Simulation summary

DD-PBE0 on HSE06 geometries gives Ca_{Al}-C_{O} in alpha-Al2O3 (space group R-3c, no. 167) (q = 0, S = 1/2, approximately C1 symmetry) (remark: this charge is never the stable one) a net spin on all the Al atoms of 0.10 electrons, a net spin on all the C atoms of 0.65 electrons, a net spin on all the Ca atoms of 0.01 electrons and a net spin on all the O atoms of 0.24 electrons.
r²SCAN+rVV10 gives the etch step (*N)SiF3 + CF4(g) → *N(CF3) + SiF4(g) (CF4 breaking the last Si-N back bond; once the site has reacted with 2 HF) on amorphous Si3N4 with 4.3 × 10¹⁴ F/cm² and 4.3 × 10¹⁴ NH/cm² (initial coordination shell of the reacting Si: 3 F at 1.57, 1.58 and 1.58 Å plus 1 N at 1.67 Å, scissile bond 1.67 Å, supercell area 1.16 nm²) (remark: its edge-sharing tetrahedra may be unusually reactive; one patch of a glass that a learned potential made; one site of one small amorphous model; the surface is metastable, as it has a lower form) a highest occupied level of the slab (after the step, with any gaseous product gone, relative to vacuum) of -6.36 eV, a lowest unoccupied level of the slab (after the step, with any gaseous product gone, relative to vacuum) of -2.09 eV and a change in the cell's outward dipole (after the step, with any gaseous product gone, from the surface before the step) of -0.10 e Å.
r²SCAN+rVV10 gives the etch step (*NH)(*O)SiF2 + HF(g) + HF(g) → (*NH)SiF3 + *OH + HF(g) (HF breaking the Si-O back bond, with a second HF as the proton's relay; once the site has reacted with 1 HF) on amorphous Si2N2O with 1.7 NH2, 3.4 OH and 3.4 NH per nm² (at the Si that starts bonded to F at 1.58, F at 1.60, O at 1.62 and N at 1.68 Å, whose 1.62 Å bond breaks, 1.18 nm² cell) (remark: its edge-sharing tetrahedra may be unusually reactive; one patch of a glass that a learned potential made; one site of one small amorphous model; the surface is metastable, as it has a lower form) a length of the new Si-F bond in the product of 1.63 Å and a length of the new O-H bond in the product of 0.99 Å.
optB88-vdW//rev-vdW-DF2 gives SiI4 on the mixed cobalt/silicon-terminated CoSi2 (110) surface (remark: the same calculation in rev-vdW-DF2 missed its lab check) an adsorption energy (negative if bound) of -1.31 eV and a formation energy (against HI(g), SiH4(g) and H2(g)) of -4.05 eV.
optB88-vdW//rev-vdW-DF2 gives dissociation of adsorbed Si2H6 into SiH3SiH2* and H* on Si-terminated NbSi2(10-12) bearing 7.8 CH3 per nm² (in-plane cell area 1.53 nm²) (remark: the same calculation in rev-vdW-DF2 missed its lab check on clean surfaces' barriers; the surface itself rearranges; an adsorbed state may be short-lived; it may split as it lands; the layer rearranges into a higher form than its reference, and a lower one may exist; may include a further rebuilding of the surface; only an estimate, as no saddle converged) an activation barrier from the adsorbed reactant of 0.44 eV.
HSE06 on r²SCAN+rVV10 geometries gives rock salt ZnO with S on 4.17% of the anion sites (stress-free, Zn48O46S2 cell) (remark: this method missed its lab check) a computed band gap (counting any defect levels) of 2.59 eV.
ωB97M-V//ωB97X-D3(BJ) predicts that the gas-phase abstraction Rh(MeCp)(chd) + F → Rh(cyclo[C(CH2)CHCHCHCH])(chd) + HF (chd: 1,3-cyclohexadiene) has a Eckart tunneling factor at the highest transition state (100 °C) of 1, a Eckart tunneling factor at the highest transition state (200 °C) of 1, a Eckart tunneling factor at the highest transition state (300 °C) of 1 and a Eckart tunneling factor at the highest transition state (400 °C) of 1.
DFT-r2SCAN predicts that wurtzite ZnO with Li on 8.33% of the cation sites and Y on 8.33% of the cation sites (stress-free, one quasi-random Zn40Li4Y4O48 cell) (remark: not checked against measurements) has an electromechanical coupling kt² of 12.9 %.
G0W0@ωB97X-D3(BJ)//ωB97X-D3(BJ) gives gaseous MoSF3 (name: trifluorosulfidomolybdenum) (remark: not checked against measurements) a binding energy of occupied level 13 (counted from the highest, with levels of like energy grouped) of 36.4 eV.
DFT-r2SCAN predicts that polar o-HfO2 with 6.25% of the cations replaced by Ca and 3.12% of the O sites left vacant as compensation (+2% biaxially strained (111) film, disorder represented by a single Hf30Ca2O62 SQS, concerted polarization flip via Pbcm as the oxygens pass between cations from one side of their plane to the other) (remark: the same calculation in r2SCAN+rVV10 missed its lab check; real films switch at far lower fields) has an intrinsic coercive field from the path's steepest slope (forward) of 21.2 MV/cm and an intrinsic coercive field from the path's steepest slope (backward) of 19.8 MV/cm.
rev-vdW-DF2 gives the reaction TiI4* → TiI3* + I* on Al-terminated Al3Ti(110) precovered with 3.6 CH3CH(CH2)CH3 per nm² (1.4 nm² cell) (remark: this method missed its lab check on clean surfaces' barriers; it may split as it lands) an activation barrier from the adsorbed reactant of 0.99 eV.
DFT-r2SCAN predicts that rock salt Zn0.67Mg0.33O with La on 8.33% of the cation sites and compensating vacancies on 4.17% of the cation sites (stress-free, one quasi-random Zn26Mg16La4O48 cell) (remark: not checked against measurements) has a lattice constant a of 4.359 Å.
LAK on r²SCAN+rVV10 geometries gives phosphorus-doped 2H-MoSe2 (P63/mmc) at a doping level of 3.2×10²⁰ atoms/cm³ (1% Se-site substitution) (ordered uncharged dopants in a bulk layered crystal, r2SCAN+rVV10-optimized lattice of the undoped material, spin-orbit effects ignored) (remark: not checked against measurements) a spectral weight kept by the unfolded band (at the Fermi surface) of 64 %, a share of the band on P (at the Fermi surface) of 7.2 % and a share of the band on the replaced atom before doping (at the Fermi surface) of 0.3 %.
DFT-r2SCAN predicts that interstitial Co in amorphous Al2SiO5 (for q = -1, averaged over cells with only the lowest-energy site of each counted) (remark: a learned potential made the glass) has a Bader charge of Co of 0.61 e and a net spin moment of 2 μB.
RPBE predicts that diffusion of zinc along the Σ3 (111)[1-10] symmetrical tilt grain boundary in face-centered cubic copper (remark: the same calculation in r2SCAN missed its lab check) has an energy of the substitutional Zn above the most stable state of Zn there of 0.00 eV and an energy of the pair of substitutional Zn and a vacancy on Cu sites above the most stable state of Zn there of 0.94 eV.
r²SCAN+rVV10 predicts that the reaction 1/2 O2(g) → O(surface) on O-adsorbed Pd(111) (θ = 1.3 O/nm², initially adsorbate-free surface) (surface area of 0.79 nm² per cell) (remark: this method missed its lab check; its electronic state is in doubt; r2SCAN+rVV10's magnetism here may be an artefact) has a mean reaction energy (from zero up to this coverage) of -1.35 eV.
transition-state theory on HSE06-D3(BJ)//r²SCAN+rVV10 predicts that the reaction O-AlMe2* + H2O2 → O-AlMe(OMe)* + H2O (oxidant's insertion; following O-H* + AlMe3 → O-AlMe2* + CH4; the grafted Al is bonded to one O and one OH of the surface) on α-cristobalite SiO2(101) with 4.9 single silanols per nm² (1.63 nm² cell) (remark: not checked against measurements; a lower path may exist) has a log10 of the rate of crossing the barrier in s⁻¹ (from the gas at 1 Torr, per free site, 100 °C) of 0.2, a log10 of the rate of crossing the barrier in s⁻¹ (from the gas at 1 Torr, per free site, 200 °C) of 0.9, a log10 of the rate of crossing the barrier in s⁻¹ (from the gas at 1 Torr, per free site, 300 °C) of 1.4, a log10 of the rate of crossing the barrier in s⁻¹ (from the gas at 1 Torr, per free site, 400 °C) of 1.8, a log10 of the rate constant of crossing the barrier in s⁻¹ (from the adsorbed state, 100 °C) of 1.1 and a log10 of the rate constant of crossing the barrier in s⁻¹ (from the adsorbed state, 200 °C) of 3.9.
HSE06 ΔSCF on r²SCAN+rVV10 geometries gives an N atom (bonded to 2 C and Zr, and to Mg of the surface; one of 3 alike) of intact adsorbed ZrCp(NMe2)3 on clean (100)-oriented MgO surface (adsorbed at an areal density of 0.71/nm²) (remark: not checked against measurements; a bond of the surface opens) a core-level N 1s binding-energy shift (relative to N bonded to 2 C and Zr in gaseous ZrCp(NMe2)3, a mean over 3 such atoms) of -0.47 eV.
DFT-HSE06 predicts that Pd_{i} in C-type Dy2O3 (remark: a lower state may be missing; less sure for a partly filled d or f shell; the host's gap may be too narrow; this method missed its lab check) has a transition level above valence band (+4/+3) of 0.63 eV, a transition level below conduction band (+4/+3) of 4.83 eV, a transition level above valence band (+3/+2) of 1.02 eV, a transition level below conduction band (+3/+2) of 4.44 eV, a transition level above valence band (+2/+1) of 1.97 eV and a transition level below conduction band (+2/+1) of 3.49 eV.
scalar-relativistic LDA gives the osmium–mercury neutral-atom pair in isolation (lowest-energy electronic solution found, classical scattering integral over the repulsive part of the pair potential, energy as E_CM) (remark: not checked against measurements) a momentum-transfer cross section (at 100 eV) of 5.73 Å², a momentum-transfer cross section (at 300 eV) of 3.81 Å², a momentum-transfer cross section (at 1000 eV) of 2.28 Å² and a momentum-transfer cross section (at 3000 eV) of 1.34 Å².
HSE06 ΔSCF on r²SCAN geometries predicts that a Zn atom (neighbours O at 1.97, 1.97, 2.03 and 2.07 Å; nearest metal Ga at 2.78 Å; 2.9 Å from the defect) at interstitial H (charge +1; as a hydroxyl; nearest metals Ga at 2.5 Å, Ga at 2.5 Å, Zn at 2.9 Å, In at 3.0 Å and In at 3.9 Å) in amorphous In-Ga-Zn-O (In:Ga:Zn = 1:2:1) (remark: not checked against measurements; a learned potential made the glass; without the cell's charged background, about 0.2 eV higher per unit of positive charge) has a core-level Zn 2p binding-energy shift (relative to its element's mean in the defect-free film) of 0.41 eV.
DFT-r2SCAN predicts that Cd_{Ti} in antiferrodistortive O3SrTi (M_tot = 1 μ_B at q = +1, M_tot = 0 μ_B at q = 0, metastable state at q = 0) (remark: one charge would lose its carrier to a band; depends on the cell's size; may include a distortion of the host itself; such values missed their lab check) has an effective phonon energy (charge +1, along the +1/0 configuration coordinate) of 21 meV, a relaxation energy (charge 0, from the geometry of charge +1) of 1.01 eV, a Huang Rhys factor (charge 0, from the geometry of charge +1) of 30, an effective phonon energy (charge 0, along the +1/0 configuration coordinate) of 26 meV and an emission width at 0 K (electron capture at charge +1) of 0.53 eV.
ωB97M-V/SMD//B3LYP-D4 gives TS1 for H3O⁺ acid hydrolysis of the In-As bond in In(OH)2(H2O)-AsH2, an InAs cluster model, in water (6 further explicit waters, etchant at 1 mol/L, hydrolysis; at this point: 3 H transfers) a In-As Wiberg bond order (bond to the leaving group) of 0.79, an intrinsic atomic orbital charge on the central In of 1.38 e and an intrinsic atomic orbital charge on the leaving As of 0.08 e.
DFT-PBEsol gives tetragonal (P42/nmc) HfO2 with Sc on 12.5% of the cation sites and W on 6.25% of the cation sites (stress-free, one quasi-random Hf26Sc4W2O64 cell) (remark: the same calculation in r2SCAN+rVV10 missed its lab check; the tetragonal cell is distorted, and is tetragonal only on average) an energy relative to the polar Pca21 phase of 26.6 meV per formula unit.